Relaxed structures from a DFT study of CH3CH2I adsorbed on Mo(110) precovered with 10.7 F per nm²

They can include metastable forms and reference structures, such as a clean host or a free molecule. Learned potentials proposed many of the starting structures, and made any amorphous part.

A slab (C2F12H5IMo64), relaxed in rev-vdW-DF2 with the first 32 atoms held:
84
Lattice="10.9074 0 0 -3.6358 10.2836 0 0 0 25" pbc="T T F"
Mo 0 0 6
Mo 2.727 0 6
Mo 5.454 0 6
Mo 8.181 0 6
Mo -0.909 2.571 6
Mo 1.818 2.571 6
Mo 4.545 2.571 6
Mo 7.272 2.571 6
Mo -1.818 5.142 6
Mo 0.909 5.142 6
Mo 3.636 5.142 6
Mo 6.363 5.142 6
Mo -2.727 7.713 6
Mo 0 7.713 6
Mo 2.727 7.713 6
Mo 5.454 7.713 6
Mo 0.909 1.285 8.226
Mo 3.636 1.285 8.226
Mo 6.363 1.285 8.226
Mo 9.089 1.285 8.226
Mo 0 3.856 8.226
Mo 2.727 3.856 8.226
Mo 5.454 3.856 8.226
Mo 8.181 3.856 8.226
Mo -0.909 6.427 8.226
Mo 1.818 6.427 8.226
Mo 4.545 6.427 8.226
Mo 7.272 6.427 8.226
Mo -1.818 8.998 8.226
Mo 0.909 8.998 8.226
Mo 3.636 8.998 8.226
Mo 6.363 8.998 8.226
Mo -1.805 5.123 10.418
Mo 3.656 5.122 10.429
Mo 8.164 7.712 10.449
Mo 1.836 10.278 10.415
Mo 7.266 10.281 10.42
Mo -0.9 2.587 10.45
Mo 1.817 2.568 10.485
Mo 4.566 2.555 10.494
Mo 7.274 2.579 10.488
Mo 0.917 5.138 10.466
Mo 6.362 5.134 10.486
Mo 0.021 7.703 10.486
Mo 2.738 7.69 10.468
Mo 5.455 7.718 10.515
Mo -0.898 10.273 10.475
Mo 4.546 10.266 10.491
Mo 9.205 1.223 12.507
Mo 0.928 1.306 12.622
Mo 2.729 3.835 12.606
Mo -0.922 6.448 12.592
Mo 7.477 6.374 12.613
Mo 0.974 8.953 12.621
Mo -1.881 9.082 12.578
Mo 3.625 9.088 12.611
Mo 3.855 1.107 12.651
Mo 6.332 1.229 12.725
Mo -0.067 3.814 12.697
Mo 5.527 3.93 12.711
Mo 8.183 3.922 12.707
Mo 2.02 6.279 12.665
Mo 4.482 6.353 12.694
Mo 6.524 8.985 12.816
F 0.37 5.611 14.042
F -0.677 8.132 14.031
F 2.267 0.495 14.096
F 3.932 2.875 14.063
F 6.751 2.896 14.136
F 1.27 2.99 14.113
F 4.717 7.991 14.052
F 1.912 7.84 14.174
F 6.886 0.046 14.346
F 9.464 3.713 14.335
F 5.168 5.266 14.333
F 7.15 7.505 14.319
I 9.996 0.476 15.196
H 4.011 8.497 16.244
H 7.613 0.711 16.492
C 8.463 0.125 16.852
C 4.547 8.952 17.084
H 5.461 8.373 17.278
H 8.988 0.63 17.672
H 3.905 8.868 17.978

A slab (C2F12H5IMo64), relaxed in rev-vdW-DF2 with the first 32 atoms held:
84
Lattice="10.9074 0 0 -3.6358 10.2836 0 0 0 25" pbc="T T F"
Mo 0 0 6
Mo 2.727 0 6
Mo 5.454 0 6
Mo 8.181 0 6
Mo -0.909 2.571 6
Mo 1.818 2.571 6
Mo 4.545 2.571 6
Mo 7.272 2.571 6
Mo -1.818 5.142 6
Mo 0.909 5.142 6
Mo 3.636 5.142 6
Mo 6.363 5.142 6
Mo -2.727 7.713 6
Mo 0 7.713 6
Mo 2.727 7.713 6
Mo 5.454 7.713 6
Mo 0.909 1.285 8.226
Mo 3.636 1.285 8.226
Mo 6.363 1.285 8.226
Mo 9.089 1.285 8.226
Mo 0 3.856 8.226
Mo 2.727 3.856 8.226
Mo 5.454 3.856 8.226
Mo 8.181 3.856 8.226
Mo -0.909 6.427 8.226
Mo 1.818 6.427 8.226
Mo 4.545 6.427 8.226
Mo 7.272 6.427 8.226
Mo -1.818 8.998 8.226
Mo 0.909 8.998 8.226
Mo 3.636 8.998 8.226
Mo 6.363 8.998 8.226
Mo 5.446 -0.001 10.415
Mo 4.553 2.59 10.447
Mo -1.8 5.121 10.429
Mo 3.648 5.124 10.419
Mo 2.71 7.711 10.45
Mo -3.617 10.277 10.415
Mo -0.887 2.554 10.493
Mo 1.824 2.576 10.492
Mo 7.268 2.566 10.486
Mo 0.907 5.135 10.488
Mo 6.37 5.139 10.466
Mo -2.715 7.691 10.471
Mo 0 7.719 10.518
Mo 5.475 7.702 10.485
Mo -0.909 10.268 10.499
Mo 4.558 10.272 10.468
Mo 3.78 1.225 12.521
Mo 9.308 1.11 12.643
Mo 6.379 1.3 12.613
Mo 8.186 3.84 12.604
Mo 2.018 6.374 12.615
Mo 4.527 6.437 12.591
Mo 6.42 8.949 12.621
Mo -1.832 9.076 12.612
Mo 3.559 9.084 12.565
Mo 0.868 1.224 12.728
Mo 5.386 3.818 12.694
Mo 0.073 3.928 12.709
Mo 2.729 3.923 12.71
Mo 7.47 6.284 12.668
Mo -0.979 6.353 12.702
Mo 1.068 8.989 12.814
F 5.812 5.596 14.045
F 4.749 8.132 14.031
F 7.717 0.516 14.098
F 1.3 2.893 14.129
F 9.379 2.874 14.067
F 6.718 2.986 14.116
F -0.778 7.967 14.072
F 7.322 7.816 14.179
F 4.011 3.684 14.337
F -0.285 5.259 14.331
F 1.687 7.518 14.32
F 1.369 0.019 14.359
I 4.068 0.347 15.286
H 6.46 1.533 15.815
H 3.327 9.319 16.052
C 5.88 0.875 16.465
C 2.96 9.907 16.903
H 5.423 1.445 17.282
H 2.325 9.264 17.527
H 3.837 10.206 17.503

A slab (C2F12H5IMo64), relaxed in rev-vdW-DF2 with the first 32 atoms held:
84
Lattice="10.9074 0 0 -3.6358 10.2836 0 0 0 25" pbc="T T F"
Mo 0 0 6
Mo 2.727 0 6
Mo 5.454 0 6
Mo 8.181 0 6
Mo -0.909 2.571 6
Mo 1.818 2.571 6
Mo 4.545 2.571 6
Mo 7.272 2.571 6
Mo -1.818 5.142 6
Mo 0.909 5.142 6
Mo 3.636 5.142 6
Mo 6.363 5.142 6
Mo -2.727 7.713 6
Mo 0 7.713 6
Mo 2.727 7.713 6
Mo 5.454 7.713 6
Mo 0.909 1.285 8.226
Mo 3.636 1.285 8.226
Mo 6.363 1.285 8.226
Mo 9.089 1.285 8.226
Mo 0 3.856 8.226
Mo 2.727 3.856 8.226
Mo 5.454 3.856 8.226
Mo 8.181 3.856 8.226
Mo -0.909 6.427 8.226
Mo 1.818 6.427 8.226
Mo 4.545 6.427 8.226
Mo 7.272 6.427 8.226
Mo -1.818 8.998 8.226
Mo 0.909 8.998 8.226
Mo 3.636 8.998 8.226
Mo 6.363 8.998 8.226
Mo -1.798 5.136 10.416
Mo 0.895 5.129 10.448
Mo 3.634 5.148 10.415
Mo 6.361 5.157 10.448
Mo -3.611 10.273 10.43
Mo 1.83 10.27 10.415
Mo -0.904 2.564 10.467
Mo 1.821 2.577 10.487
Mo 4.56 2.564 10.47
Mo 7.288 2.555 10.485
Mo -2.72 7.717 10.487
Mo -0.001 7.706 10.494
Mo 2.74 7.72 10.498
Mo 5.447 7.709 10.516
Mo -0.885 10.269 10.494
Mo 4.569 10.279 10.473
Mo 1.929 6.311 12.531
Mo 3.872 1.138 12.646
Mo 6.427 1.246 12.622
Mo 0.925 1.282 12.606
Mo 2.723 3.844 12.616
Mo 5.345 3.893 12.567
Mo 8.169 3.866 12.591
Mo 7.394 6.254 12.613
Mo 3.554 8.981 12.615
Mo 9.292 1.14 12.671
Mo 0.009 3.931 12.687
Mo -0.973 6.403 12.706
Mo -1.863 8.906 12.71
Mo 0.953 9.061 12.731
Mo 6.409 9.086 12.704
Mo 4.608 6.296 12.789
F 9.386 2.932 14.05
F 6.65 3.087 14.021
F 2.233 0.486 14.074
F 3.916 2.861 14.105
F 1.242 2.954 14.107
F -0.476 8.092 14.128
F 4.947 8.323 14.065
F 7.795 0.762 14.178
F -0.335 5.27 14.337
F 6.185 6.158 14.304
F 7.67 8.791 14.334
F 2.257 8.99 14.359
I 2.788 6.297 15.309
H 2.778 3.62 15.815
H 0.399 4.314 16.392
C 2.562 4.432 16.511
C 1.196 4.371 17.142
H 3.386 4.558 17.223
H 1.149 3.455 17.756
H 1.003 5.228 17.803

A slab (C2F12H5IMo64), relaxed in rev-vdW-DF2 with the first 32 atoms held:
84
Lattice="10.9074 0 0 -3.6358 10.2836 0 0 0 25" pbc="T T F"
Mo 0 0 6
Mo 2.727 0 6
Mo 5.454 0 6
Mo 8.181 0 6
Mo -0.909 2.571 6
Mo 1.818 2.571 6
Mo 4.545 2.571 6
Mo 7.272 2.571 6
Mo -1.818 5.142 6
Mo 0.909 5.142 6
Mo 3.636 5.142 6
Mo 6.363 5.142 6
Mo -2.727 7.713 6
Mo 0 7.713 6
Mo 2.727 7.713 6
Mo 5.454 7.713 6
Mo 0.909 1.285 8.226
Mo 3.636 1.285 8.226
Mo 6.363 1.285 8.226
Mo 9.089 1.285 8.226
Mo 0 3.856 8.226
Mo 2.727 3.856 8.226
Mo 5.454 3.856 8.226
Mo 8.181 3.856 8.226
Mo -0.909 6.427 8.226
Mo 1.818 6.427 8.226
Mo 4.545 6.427 8.226
Mo 7.272 6.427 8.226
Mo -1.818 8.998 8.226
Mo 0.909 8.998 8.226
Mo 3.636 8.998 8.226
Mo 6.363 8.998 8.226
Mo -1.798 5.125 10.441
Mo 0.913 5.127 10.425
Mo 6.36 5.121 10.415
Mo -0.009 7.692 10.445
Mo 5.438 7.699 10.439
Mo -0.911 10.276 10.437
Mo 4.536 10.283 10.422
Mo -0.89 2.558 10.527
Mo 1.82 2.569 10.464
Mo 4.543 2.558 10.47
Mo 7.284 2.584 10.456
Mo 3.632 5.13 10.493
Mo -2.719 7.704 10.464
Mo 2.733 7.709 10.516
Mo -3.603 10.263 10.518
Mo 1.846 10.267 10.499
Mo 7.34 6.422 12.544
Mo 6.502 1.195 12.637
Mo 3.639 1.331 12.578
Mo 9.019 1.286 12.61
Mo 0.038 3.879 12.645
Mo 8.129 3.939 12.649
Mo -0.771 6.354 12.63
Mo 4.692 6.431 12.58
Mo 0.869 9.051 12.59
Mo 6.295 9.067 12.61
Mo 1.115 1.166 12.72
Mo 5.552 3.837 12.661
Mo 2.746 3.969 12.662
Mo 1.768 6.387 12.686
Mo -1.672 8.887 12.791
Mo 3.851 8.938 12.829
F 9.418 2.959 14.042
F 4.686 0.34 14.087
F 10.224 0.396 14.089
F 3.921 2.957 14.093
F 1.93 8.015 14.075
F 7.37 7.991 14.071
F 1.085 2.826 14.155
F 2.453 5.28 14.317
F -1.052 7.479 14.349
F 7.222 0.093 14.37
F 4.42 7.503 14.354
F -1.786 10.276 14.354
I 6.707 4.507 15.154
H 7.717 2.055 15.812
H 5.211 1.689 16.045
C 7.097 2.677 16.465
C 5.802 2.049 16.897
H 7.692 3.125 17.27
H 6.039 1.168 17.52
H 5.185 2.731 17.498

A slab (C2F12H5IMo64), relaxed in rev-vdW-DF2 with the first 32 atoms held:
84
Lattice="10.9074 0 0 -3.6358 10.2836 0 0 0 25" pbc="T T F"
Mo 0 0 6
Mo 2.727 0 6
Mo 5.454 0 6
Mo 8.181 0 6
Mo -0.909 2.571 6
Mo 1.818 2.571 6
Mo 4.545 2.571 6
Mo 7.272 2.571 6
Mo -1.818 5.142 6
Mo 0.909 5.142 6
Mo 3.636 5.142 6
Mo 6.363 5.142 6
Mo -2.727 7.713 6
Mo 0 7.713 6
Mo 2.727 7.713 6
Mo 5.454 7.713 6
Mo 0.909 1.285 8.226
Mo 3.636 1.285 8.226
Mo 6.363 1.285 8.226
Mo 9.089 1.285 8.226
Mo 0 3.856 8.226
Mo 2.727 3.856 8.226
Mo 5.454 3.856 8.226
Mo 8.181 3.856 8.226
Mo -0.909 6.427 8.226
Mo 1.818 6.427 8.226
Mo 4.545 6.427 8.226
Mo 7.272 6.427 8.226
Mo -1.818 8.998 8.226
Mo 0.909 8.998 8.226
Mo 3.636 8.998 8.226
Mo 6.363 8.998 8.226
Mo 2.712 0 10.419
Mo 1.807 2.567 10.433
Mo 0.891 5.146 10.439
Mo 6.366 5.125 10.413
Mo -0.012 7.712 10.435
Mo 4.551 10.274 10.409
Mo -0.885 2.564 10.544
Mo 4.538 2.563 10.461
Mo 7.289 2.559 10.462
Mo -1.784 5.126 10.488
Mo 3.643 5.123 10.484
Mo -2.708 7.714 10.499
Mo 2.746 7.699 10.493
Mo 5.455 7.676 10.452
Mo 1.828 10.268 10.459
Mo -3.628 10.268 10.563
Mo 6.511 1.123 12.595
Mo 3.648 1.367 12.597
Mo 5.588 3.838 12.641
Mo 8.111 3.89 12.62
Mo 2.694 3.951 12.594
Mo 7.306 6.388 12.592
Mo 1.82 6.471 12.569
Mo 6.263 9.04 12.632
Mo 0.843 9.106 12.568
Mo 8.953 1.21 12.71
Mo 1.136 1.311 12.738
Mo -0.809 6.389 12.737
Mo 4.724 6.354 12.686
Mo 3.718 8.903 12.653
Mo 0.157 3.88 12.773
Mo -1.649 8.984 12.759
F 7.399 7.969 14.047
F 2.009 8.136 14.029
F 4.901 0.512 14.086
F 9.261 2.86 14.054
F 3.901 3.001 14.055
F 3.005 5.546 14.077
F 9.788 0.141 14.275
F 0.823 2.592 14.346
F -1.011 7.695 14.345
F 4.56 7.773 14.277
F -2.071 10.273 14.333
F -0.333 5.132 14.376
I 6.653 4.688 15.153
H 7.267 1.435 15.296
C 7.055 1.775 16.326
H 8.671 3.272 16.367
H 5.973 1.71 16.498
C 7.604 3.146 16.58
H 7.557 1.055 16.996
H 7.322 3.592 17.541

A slab (F12Mo64), relaxed in rev-vdW-DF2 with the first 32 atoms held:
76
Lattice="10.9074 0 0 -3.6358 10.2836 0 0 0 25" pbc="T T F"
Mo 0 0 6
Mo 2.727 0 6
Mo 5.454 0 6
Mo 8.181 0 6
Mo -0.909 2.571 6
Mo 1.818 2.571 6
Mo 4.545 2.571 6
Mo 7.272 2.571 6
Mo -1.818 5.142 6
Mo 0.909 5.142 6
Mo 3.636 5.142 6
Mo 6.363 5.142 6
Mo -2.727 7.713 6
Mo 0 7.713 6
Mo 2.727 7.713 6
Mo 5.454 7.713 6
Mo 0.909 1.285 8.226
Mo 3.636 1.285 8.226
Mo 6.363 1.285 8.226
Mo 9.089 1.285 8.226
Mo 0 3.856 8.226
Mo 2.727 3.856 8.226
Mo 5.454 3.856 8.226
Mo 8.181 3.856 8.226
Mo -0.909 6.427 8.226
Mo 1.818 6.427 8.226
Mo 4.545 6.427 8.226
Mo 7.272 6.427 8.226
Mo -1.818 8.998 8.226
Mo 0.909 8.998 8.226
Mo 3.636 8.998 8.226
Mo 6.363 8.998 8.226
Mo -1.797 5.122 10.418
Mo 3.654 5.125 10.429
Mo 8.174 7.7 10.443
Mo -3.629 10.277 10.406
Mo 1.834 10.279 10.416
Mo -0.909 2.569 10.485
Mo 1.817 2.567 10.497
Mo 4.544 2.55 10.492
Mo 7.272 2.57 10.496
Mo 0.92 5.141 10.47
Mo 6.363 5.128 10.483
Mo 0.02 7.706 10.481
Mo 2.742 7.697 10.468
Mo 5.462 7.712 10.498
Mo -0.901 10.272 10.491
Mo 4.558 10.276 10.486
Mo 9.257 1.106 12.596
Mo 2.725 3.857 12.626
Mo 7.503 6.344 12.622
Mo -0.895 6.443 12.602
Mo 1.002 8.996 12.631
Mo 3.609 9.028 12.623
Mo -1.841 9.077 12.574
Mo 3.857 1.134 12.662
Mo 0.856 1.284 12.663
Mo 6.368 1.259 12.662
Mo -0.047 3.805 12.694
Mo 5.51 3.925 12.695
Mo 8.191 3.93 12.706
Mo 2.029 6.284 12.663
Mo 4.521 6.363 12.685
Mo 6.476 8.921 12.689
F -0.597 8.134 14.014
F 4.831 8.074 14.044
F 2.154 0.425 14.101
F 7.671 0.458 14.13
F 3.925 2.886 14.078
F 6.762 2.928 14.093
F 1.281 2.953 14.1
F 0.391 5.638 14.068
F 7.284 7.685 14.248
F 2.074 8.001 14.157
F 9.471 3.595 14.308
F 5.254 5.298 14.31
